DFT results

Task: estimate the r2SCAN result for MgGeSb2 in I-42d.
Answer: formation energy -0.13 eV/atom

Task: estimate the r2SCAN result for PbZr<sub>3</sub> in P6<sub>3</sub>/mmc, #194.
Answer: D<sub>calc</sub> 8.721 g/cc, avg. NN distance r<sub>NN</sub> 3.173 Å, unit cell dimension a 6.358 Å, c lattice constant 5.230 Å and average nearest-neighbor distance around Pb (CN = 12) 3.188 Å